Computed values

According to r2SCAN molecular dynamics, the recoil ejection of SiBr from the surface of Si(111), with one H on each top Si atom, then modified (H replaced by Br: 5.2 per nm²) (kick along the outward normal to the group SiBr as a whole, which has 3 Si-Si bonds to the surface and whose Si lies 2.23 Å below the highest atom, 1.15 nm² cell at 0 K, one trajectory after a recoil of 16.42 eV) has a surface-normal KE of SiBr at 82.49 fs of 6.60 eV and a surface-normal KE of SiBr at 95.69 fs of 6.01 eV.